Pd3In (P6_3/mmc, #194), (0001) face, 6.8 Å slab / r²SCAN+rVV10 / γ_surf: 1.6 J m-2
Sc2Hf2Co3 (R-3m, #166), (10-11) face, 11.2 Å slab / OFR2 (remark: doubtful: it includes the strain energy of another functional's geometry) / γ_surf: 1.8 J m-2
YScTe (P4/nmm), (100) surface, 8.4 Å film / PET-OMat-S (machine-learned potential) / γ_surf: 0.8 J m-2
BaIrGa2 (R-3m, #166), (11-20) face, 6.4 Å slab / vdW-DF3-opt1 (remark: doubtful: it includes the strain energy of another functional's geometry) / γ_surf: 1.1 J m-2
Ca2AuGa (Amm2, #38), (010) face, 6.1 Å slab / HISS (remark: doubtful: it includes the strain energy of another functional's geometry) / γ_surf: 0.7 J m-2
Sc4ZrRh5 (P4/mmm, #123), (110) face, 6.8 Å slab / HSE06 (remark: doubtful: it includes the strain energy of another functional's geometry) / γ_surf: 1.7 J m-2
TiCoGe2 (P4/nmm), (100) surface, 9.2 Å film / HSE06 (remark: doubtful: it includes the strain energy of another functional's geometry) / γ_surf: 1.9 J m-2
LaNi4In6 (I-42m), (001) surface, 4.7 Å film / PET-OMat-S (machine-learned potential) / γ_surf: 1.0 J m-2
Y2ScZn (P4mm), (110) surface, 4.8 Å film / WC (remark: doubtful: it includes the strain energy of another functional's geometry) / γ_surf: 1.2 J m-2
Sc2PBi (P6_3/mmc, #194), (11-20) face, 5.7 Å slab / PBEsol / γ_surf: 1.3 J m-2
InAs (P4_2/mnm, #136), (001) face, 6.5 Å slab / rSCAN (remark: doubtful: it includes the strain energy of another functional's geometry) / γ_surf: 0.6 J m-2; vs experiment: InAs (F-43m): surface energy 0.43 J/m² (single crystal, (110) face, indentation)
Mg3PdAu (Cmcm, #63), (010) face, 7.9 Å slab / PBEsol / γ_surf: 0.7 J m-2
CsAc2F7 (Cmmm, #65), (100) face, 11.6 Å slab / HSE06 / γ_surf: 0.3 J m-2
Pt3Cu7 (C2/m, #12), (010) face, 7.5 Å slab / r2SCAN / γ_surf: 1.9 J m-2
PdAu3Cu2In3 (P-62m), (10-10) surface, 19.8 Å film / r2SCAN / γ_surf: 1.0 J m-2
Hf6MnZn5 (Immm), (001) surface, 13.7 Å film / r2SCAN / γ_surf: 1.9 J m-2